Computed values

Task: estimate the GFN1-xTB (tight binding) result for ordered Sn0.125Ge0.625Si0.25 [Amm2].
Answer: average volume per atom 25 Å^3/atom

Task: estimate the PBEsol result for In5SnSb3Te [P1] (-3.6% axial strain along [010] at fixed cross-section) (remark: without LO-TO splitting).
Answer: top zone-centre optical mode 196 1/cm

Task: estimate the r²SCAN result for LaLuAg2Cu2Zn6 [Imm2] (biaxially strained by +1.6% in the (010) plane).
Answer: longest Lu–X distance (X = first-shell neighbor) 3.043 Å and out-of-plane strain ε⊥ for the (010) orientation -1.342 %

Task: estimate the r²SCAN result for TiRuAs [P-62m].
Answer: ΔEf -0.8 eV/atom